We ran SCAN on ζ-Zn13Cr and found that its DOS near E_F (about ±0.4 eV) is 0.287 states/eV per atom.
When Ta2MoC3 in C2/m is calculated with r²SCAN, the cell parameter a is 13.67 Å, the unit-cell parameter b is 3.141 Å, the lattice constant c is 6.263 Å, the calculated density is 12.52 g/cc, the average nearest-neighbor distance is 2.198 Å and the conventional unit-cell parameter β is 103.0 degrees.